Simulation summary

r²SCAN-D4/SMD//B3LYP-D4 run on attack of F⁻(aq) that cleaves the In–O linkage in In(OH)2(H2O)–OSi(OH)3 (a molecular model of indium silicate), 3 additional explicit waters, etchant concentration 1 mol/L, via initial coordination of the entering group to the metal (remark: this method missed its lab check; the metal has fewer neighbors than in many solids, so may react far more easily than its film; the metal may hold too few waters; ωB97M-V's barriers on metals are below measured ones; forms with a further bridge, which can be much lower, were left out) finished: effective activation Gibbs energy at 25 °C (maximum rise above the lowest preceding minimum, reactants included) = 34.8 kJ/mol, log10 of the reaction rate per bond in 1/s from the Eyring equation at 25 °C with 1 M etchant = 6.7
LC-ωPBE-D3(BJ)/SMD//B3LYP-D4 run on aqueous H2O2 oxidation, with HF participating, of the Si–Ge bond in a cluster mimicking SiGe (SiH2(GeH3)-GeH3), microsolvated by 3 additional waters, 1 M etchant with its components preassociated, oxidation in a single step (remark: this method missed its lab check; ωB97M-V's barriers for Ge and SiGe are far above those from measured etch rates) finished: effective activation Gibbs energy at 25 °C (maximum rise above the lowest preceding minimum, reactants included) = 153.3 kJ/mol, lg(k/s⁻¹) per bond from Eyring theory at 25 °C and c(preassociated etchant) = 1 mol/L = -14.1
DLPNO-CCSD(T)/CBS//B3LYP-D4 plus ωB97M-V/SMD solvation run on oxidative attack of HO2⁻ on the Si–Si bond of the SiH2(OH)–Si(OH)3 cluster model of Si in water, +3 explicit H₂O, c(etchant) = 1 mol/L, stepwise oxidation, alternative to the most favorable path found (remark: this method missed its lab check) finished: effective activation Gibbs energy at 25 °C (maximum rise above the lowest preceding minimum, reactants included) = 34.5 kJ/mol
ωB97M-V/SMD//B3LYP-D4 run on Si–Si bond scission by H2F3⁻ in water for the silicon model cluster SiH2(SiH3)–SiH3, microsolvated by 3 extra waters, 1 mol/L etchant, associative route (remark: this method missed its lab check) finished: effective activation Gibbs energy at 25 °C (maximum rise above the lowest preceding minimum, reactants included) = 100.3 kJ/mol, log10 of the reaction rate per bond in 1/s from the Eyring equation at 25 °C with 1 M etchant = -4.8, log10 of the bimolecular Eyring rate constant per bond (L mol⁻¹ s⁻¹, 25 °C, dilute limit) = -4.8
ωB97M-V/SMD//B3LYP-D4 run on the aqueous oxidation of the Si-Si bond of SiH3-SiH3 (a cluster model of silicon) by H2SO5, 3 further explicit waters, etchant at 1 mol/L, its parts already together, one-step oxidation (remark: this method missed its lab check) finished: effective activation Gibbs energy at 25 °C (maximum rise above the lowest preceding minimum, reactants included) = 136.2 kJ/mol, lg(k/s⁻¹) per bond from Eyring theory at 25 °C and c(preassociated etchant) = 1 mol/L = -11.1
ωB97M-V/SMD//B3LYP-D4 run on Si(SiH3)F2-H + F⁻ (aqueous Si-H cleavage, Si cluster model), plus 3 explicit H2O, etchant conc. 1 M, proceeding associatively on a path other than the lowest found (remark: this method missed its lab check) finished: effective activation Gibbs energy at 25 °C (maximum rise above the lowest preceding minimum, reactants included) = 104.4 kJ/mol
PBE0-D3(BJ)/SMD//B3LYP-D4 run on scission of the Si-N bond of Si(NHSiH3)2(NH2)-NH2 (a Si3N4 model cluster) by HF2⁻ in aqueous solution, microsolvated by 3 extra waters, 1 mol/L etchant, associative route (remark: this method missed its lab check; ωB97M-V's Si-N barriers are far below those from measured etch rates) finished: effective activation Gibbs energy at 25 °C (maximum rise above the lowest preceding minimum, reactants included) = 37.9 kJ/mol, log10 of the reaction rate per bond in 1/s from the Eyring equation at 25 °C with 1 M etchant = 6.1
r²SCAN-D4/SMD//B3LYP-D4 run on Si(OH)3–OSiH3 + H2O (aqueous Si–O cleavage, SiO2 cluster model), no further explicit waters, etchant at 1 mol/L, associative path (remark: this method missed its lab check) finished: effective activation Gibbs energy at 25 °C (maximum rise above the lowest preceding minimum, reactants included) = 133.9 kJ/mol, log10 of the pseudo-first-order Eyring rate constant per bond in s⁻¹ at 25 °C in pure water = -10.7
PBE0-D3(BJ)/SMD//B3LYP-D4 run on aqueous oxidation of the Si-C bond of Si(OH)3-CH2SiH3 (a cluster model of SiC or SiCO) by H2SO5, multi-step oxidation pathway, 3 extra explicit waters, 1 mol L⁻¹ pre-associated etchant (remark: this method missed its lab check) finished: effective activation Gibbs energy at 25 °C (maximum rise above the lowest preceding minimum, reactants included) = 126.4 kJ/mol, lg(k/s⁻¹) per bond from Eyring theory at 25 °C and c(preassociated etchant) = 1 mol/L = -9.3
ωB97M-V/SMD//B3LYP-D4 run on the aqueous cleavage of the Si-Cl bond of SiCl3-Cl by water, 3 further explicit waters, in pure water, an alternative to the lowest path found, associative path (remark: this method missed its lab check) finished: effective activation Gibbs energy at 25 °C (maximum rise above the lowest preceding minimum, reactants included) = 48.1 kJ/mol
LC-ωPBE-D3(BJ)/SMD//B3LYP-D4 run on the aqueous oxidation of the Si-H bond of Si(SiH3)F2-H (a cluster model of silicon) by HO2⁻, 3 further explicit waters, etchant at 1 mol/L, an alternative to the lowest path found, multistep oxidation (remark: this method missed its lab check; rough, as a constrained structure stands in for a saddle) finished: effective activation Gibbs energy at 25 °C (maximum rise above the lowest preceding minimum, reactants included) = 89.2 kJ/mol
ωB97M-V/C-PCM//B3LYP-D4 run on water attack on the SiN_x model cluster Si(NHSiH3)2(NH2)-NH2 in the aqueous phase with rupture of the Si–N bond, microsolvated by 3 additional waters, in pure water, associative channel (remark: this method missed its lab check; ωB97M-V's Si-N barriers are far below those from measured etch rates) finished: effective activation Gibbs energy at 25 °C (maximum rise above the lowest preceding minimum, reactants included) = 85.0 kJ/mol, log10 of the pseudo-first-order Eyring rate constant per bond in s⁻¹ at 25 °C in pure water = -2.1
r²SCAN-D4/SMD//B3LYP-D4 run on aqueous cleavage of the B-N bond of B(NH2)(OH)-NHB(NH2)2 (a cluster model of boron nitride) by acid hydrolysis with H3O⁺, plus 3 explicit H2O, etchant conc. 1 M, proceeding associatively on a path other than the lowest found (remark: this method missed its lab check) finished: effective activation Gibbs energy at 25 °C (maximum rise above the lowest preceding minimum, reactants included) = 38.5 kJ/mol
ωB97M-V/C-PCM//B3LYP-D4 run on cleavage of the Ga–N bond by H2SO4 in water for the Ga(OH)2(H2O)-NHGa(OH)2(H2O) cluster model of GaN, explicit solvation by 3 extra waters, 1 molar etchant in preassociated form, bond from metal to entering group formed first (remark: this method missed its lab check; the metal has fewer neighbors than in many solids, so may react far more easily than its film; the metal may hold too few waters; ωB97M-V's barriers on metals are below measured ones; forms with a further bridge, which can be much lower, were left out) finished: effective activation Gibbs energy at 25 °C (maximum rise above the lowest preceding minimum, reactants included) = 56.8 kJ/mol, lg(k/s⁻¹) per bond from Eyring theory at 25 °C and c(preassociated etchant) = 1 mol/L = 2.8
ωB97M-V/C-PCM//B3LYP-D4 run on aqueous reaction between the HF2⁻ anion and GeF3-H that breaks the Ge–H bond, microsolvated by 3 extra waters, 1 mol/L etchant, associative route (remark: this method missed its lab check; ωB97M-V's barriers for Ge and SiGe are far above those from measured etch rates) finished: effective activation Gibbs energy at 25 °C (maximum rise above the lowest preceding minimum, reactants included) = 51.9 kJ/mol, log10 of the reaction rate per bond in 1/s from the Eyring equation at 25 °C with 1 M etchant = 3.7
ωB97M-V/SMD//B3LYP-D4 run on aqueous etch step in which acetic acid breaks the W-O bond of the WO3 model cluster WO2(OH)-OWO2OH, +3 explicit H₂O, c(etchant) = 1 mol/L, metal first coordinates the entering group, alternative to the most favorable path found (remark: this method missed its lab check; the metal has fewer neighbors than in many solids, so may react far more easily than its film; the metal may hold too few waters; ωB97M-V's barriers on metals are below measured ones; forms with a further bridge, which can be much lower, were left out) finished: effective activation Gibbs energy at 25 °C (maximum rise above the lowest preceding minimum, reactants included) = 56.0 kJ/mol
r²SCAN-D4/SMD//B3LYP-D4 run on aqueous cleavage of the Si-H bond of Si(BH3⁻)(SiH3)(OH)-H (a cluster model of silicon with boron) by HF2⁻, explicit solvation by 3 extra waters, 1 molar etchant, direct channel, not via an adduct (remark: this method missed its lab check; continuum solvation is poor at so high a charge) finished: effective activation Gibbs energy at 25 °C (maximum rise above the lowest preceding minimum, reactants included) = 87.1 kJ/mol, log10 of the reaction rate per bond in 1/s from the Eyring equation at 25 °C with 1 M etchant = -2.5
DLPNO-CCSD(T)/CBS//B3LYP-D4 plus ωB97M-V/SMD solvation run on reaction of the F⁻ anion with Si(OSiH3)(OH)2–OH (model compound for SiO2) that cleaves the Si–O linkage in water, microsolvated by 3 extra waters, 1 mol/L etchant, associative route (remark: this method missed its lab check) finished: effective activation Gibbs energy at 25 °C (maximum rise above the lowest preceding minimum, reactants included) = 83.9 kJ/mol, log10 of the reaction rate per bond in 1/s from the Eyring equation at 25 °C with 1 M etchant = -1.9
PBE0-D3(BJ)/SMD//B3LYP-D4 run on Si–Si bond scission in Si(SiH3)F2-SiH3 (Si cluster model) by aqueous F⁻ in the presence of NH4⁺, 3 extra explicit H2O, [preassociated etchant] = 1 M, associative mechanism (remark: this method missed its lab check) finished: effective activation Gibbs energy at 25 °C (maximum rise above the lowest preceding minimum, reactants included) = 69.6 kJ/mol, lg(k/s⁻¹) per bond from Eyring theory at 25 °C and c(preassociated etchant) = 1 mol/L = 0.6
ωB97M-V/SMD//B3LYP-D4 run on aqueous cleavage of the Zn-O bond of Zn(OH)(H2O)2-OGa(OH)2(H2O) (a cluster model of an oxide of In, Ga, Zn or Sn, such as IGZO or ITO) by H2O2 (keeping its O-O bond), 3 additional explicit waters, etchant concentration 1 mol/L, via initial coordination of the entering group to the metal (remark: this method missed its lab check; the metal has fewer neighbors than in many solids, so may react far more easily than its film; the metal may hold too few waters; ωB97M-V's barriers on metals are below measured ones; forms with a further bridge, which can be much lower, were left out) finished: effective activation Gibbs energy at 25 °C (maximum rise above the lowest preceding minimum, reactants included) = 20.1 kJ/mol, log10 of the reaction rate per bond in 1/s from the Eyring equation at 25 °C with 1 M etchant = 9.3
ωB97M-V/SMD//B3LYP-D4 run on the aqueous cleavage of the Si-O bond of Si(OSiH3)2F-OSiH3 (a cluster model of SiO2) by HF with acetic acid, 3 further explicit waters, etchant at 1 mol/L, its parts already together, associative path (remark: this method missed its lab check) finished: effective activation Gibbs energy at 25 °C (maximum rise above the lowest preceding minimum, reactants included) = 44.0 kJ/mol, lg(k/s⁻¹) per bond from Eyring theory at 25 °C and c(preassociated etchant) = 1 mol/L = 5.1
r²SCAN-D4/SMD//B3LYP-D4 run on aqueous cleavage of the Si-C bond of SiF-CH2 at a corner of the cage Si4(CH2)6, whose other corners bear H (a cluster model of SiC) by water, microsolvated by 3 additional waters, in pure water, associative channel (remark: this method missed its lab check) finished: effective activation Gibbs energy at 25 °C (maximum rise above the lowest preceding minimum, reactants included) = 177.6 kJ/mol, log10 of the pseudo-first-order Eyring rate constant per bond in s⁻¹ at 25 °C in pure water = -18.3
PBE0-D3(BJ)/SMD//B3LYP-D4 run on Si–Si bond cleavage in the silicon cluster model Si(SiH3)2(OH)-SiH3 by HF with HCl in aqueous solution, extra explicit H2O: 3, etchant: 1 M and preassociated, path: direct, adduct-free, not the lowest found (remark: this method missed its lab check) finished: effective activation Gibbs energy at 25 °C (maximum rise above the lowest preceding minimum, reactants included) = 131.0 kJ/mol
ωB97M-V/C-PCM//B3LYP-D4 run on H3PO4-mediated Si–N bond hydrolysis in Si(NH2)3–N(CH3)SiH3 (SiCN cluster model) in water, microsolvated by 3 extra waters, 1 mol/L etchant, associative route (remark: this method missed its lab check; probably overstates the barrier, as another protonated group would leave first; rough, as its top isn't a saddle; B3LYP-D4 and ωB97M-V disagree, so the saddle may be misplaced; ωB97M-V's Si-N barriers are far below those from measured etch rates) finished: effective activation Gibbs energy at 25 °C (maximum rise above the lowest preceding minimum, reactants included) = 86.0 kJ/mol, log10 of the reaction rate per bond in 1/s from the Eyring equation at 25 °C with 1 M etchant = -2.3